With r2SCAN+D4, we obtain for LuCuSeS (P2₁/m, #11) (spin polarisation off) a mass density of 6.98 g/cm3.
With r2SCAN+D4, we obtain for TaI₃F₆ (C2, #5) a mass density of 4.58 g/cm3.
Calculations on cubic perovskite RbMnCl₃ with r2SCAN+U+rVV10 yield a mass density of 3.21 g/cm3 and an energy above the lowest-energy combination of other phases of -11 meV/atom. Experiment gives RbMnCl3 (hexagonal, hexagonal BaTiO3 type, P63/mmc) a density of 3.107 g/cm³ (X-ray density).
Calculations on CaZn₃Ga₂ (Cmmm, #65) with DFT-r2SCAN yield a mass density of 5.80 g/cm3, a cohesive energy of 2.30 eV atom⁻¹ and a density of states at the Fermi energy of 0.262 per eV per atom.
With r2SCAN+rVV10, we obtain for NaF (Cmme, #67) a mass density of 2.54 g/cm3, an energy above the lowest-energy combination of other phases of 39 meV/atom and a cohesive energy of 3.95 eV atom⁻¹. When NaF (Fm-3m) is measured, the density is 2.79 g/cm³ (293 K). When NaF (NaCl type, Fm-3m) is measured, the cohesive energy is 3.96 eV per atom.
Calculations on Ba₅Ge₃ (I4/mcm, #140) with DFT-r2SCAN yield a mass density of 4.92 g/cm3, an energy above the lowest-energy combination of other phases of 24 meV/atom, a cohesive energy of 3.36 eV atom⁻¹ and a density of states at the Fermi energy of 0.32 per eV per atom.
Calculations on CaPdTl (P6̄2m, #189) with DFT-r2SCAN yield a mass density of 8.41 g/cm3, an energy above the lowest-energy combination of other phases of -33 meV/atom, a cohesive energy of 3.37 eV atom⁻¹ and a density of states at the Fermi energy of 0.49 per eV per atom.
Calculations on K₂Mg(SeO₃)₂ (R3̄m, #166) with DFT-r2SCAN yield a mass density of 3.62 g/cm3, an energy above the lowest-energy combination of other phases of -12 meV/atom and a cohesive energy of 4.04 eV atom⁻¹.
Calculations on CaBi₂Cl₂ (R3̄m, #166) with rev-vdW-DF2 yield a mass density of 5.25 g/cm3 and an energy above the lowest-energy combination of other phases of 85 meV/atom.
With DFT-PBEsol, we obtain for KBa2Cu3P3 (P-6m2) a mass density of 4.92 g/cm3 and a density of states at the Fermi energy of 0.22 per eV per atom.
Calculations on ordered In₀.₂₅Ga₀.₇₅Se (R3m, #160) with r2SCAN+rVV10 yield a mass density of 5.16 g/cm3, an energy above the lowest-energy combination of other phases of 19 meV/atom and a cohesive energy of 3.47 eV atom⁻¹.
Calculations on KTaO₂Cl₂ (P4/mmm, #123) with DFT-r2SCAN yield a mass density of 4.31 g/cm3, an energy above the lowest-energy combination of other phases of 67 meV/atom and a cohesive energy of 5.32 eV atom⁻¹.
With r2SCAN+rVV10, we obtain for NH4Br (P-43m) a mass density of 2.57 g/cm3, an energy above the lowest-energy combination of other phases of -97 meV/atom and a cohesive energy of 3.20 eV atom⁻¹. Experimentally, NH4Br (solid, Pm-3m) has a density of 2.4314 g/cm³ (300 K, cubic).
Calculations on SbBO3 (P21/c) with DFT-r2SCAN yield a mass density of 4.17 g/cm3, an energy above the lowest-energy combination of other phases of 53 meV/atom and a cohesive energy of 5.39 eV atom⁻¹.
With r2SCAN+D4, we obtain for Ga₄(NH₃)(NH₂)Cl₉ (P1, #1) a mass density of 2.64 g/cm3 and an energy above the lowest-energy combination of other phases of 21 meV/atom.
With DFT-r2SCAN, we obtain for YThPb₆ (Fm3̄m, #225) a mass density of 11.14 g/cm3, an energy above the lowest-energy combination of other phases of 7 meV/atom, a cohesive energy of 3.72 eV atom⁻¹ and a density of states at the Fermi energy of 0.59 per eV per atom.
With DFT-r2SCAN, we obtain for Ti₂BeAlB (Amm2, #38) a mass density of 3.88 g/cm3, a cohesive energy of 5.16 eV atom⁻¹ and a density of states at the Fermi energy of 0.37 per eV per atom.
With r2SCAN+rVV10, we obtain for K₂GeCl₆ (I4/m, #87) a mass density of 2.69 g/cm3, an energy above the lowest-energy combination of other phases of -14 meV/atom and a cohesive energy of 3.20 eV atom⁻¹.
With vdW-DF3-opt2, we obtain for In₃NbMo₂S₆ (P6̄2m, #189) a mass density of 5.51 g/cm3, an energy above the lowest-energy combination of other phases of -14 meV/atom and a density of states at the Fermi energy of 0.25 per eV per atom.
With DFT-r2SCAN, we obtain for Pt₂ZrAl (P6₃/mmc, #194) a mass density of 12.30 g/cm3, a cohesive energy of 6.40 eV atom⁻¹ and a density of states at the Fermi energy of 0.57 per eV per atom.
Calculations on CaAuSn (F4̄3m, #216) with DFT-r2SCAN yield a mass density of 7.57 g/cm3, an energy above the lowest-energy combination of other phases of 89 meV/atom, a cohesive energy of 3.63 eV atom⁻¹ and a density of states at the Fermi energy of 0.69 per eV per atom.
With DFT-r2SCAN, we obtain for CaGe(BO₃)₂ (R3̄, #148) a mass density of 3.82 g/cm3, an energy above the lowest-energy combination of other phases of 1 meV/atom and a cohesive energy of 6.14 eV atom⁻¹.
Calculations on Sr₂PdTiO₆ (C2/m, #12) with DFT-r2SCAN yield a mass density of 5.90 g/cm3, an energy above the lowest-energy combination of other phases of 4 meV/atom and a cohesive energy of 5.48 eV atom⁻¹.
With r2SCAN+rVV10, we obtain for Cs₂BiBr₆ (Fm3̄m, #225) a mass density of 4.93 g/cm3, an energy above the lowest-energy combination of other phases of 30 meV/atom, a cohesive energy of 2.77 eV atom⁻¹ and a density of states at the Fermi energy of 0.42 per eV per atom.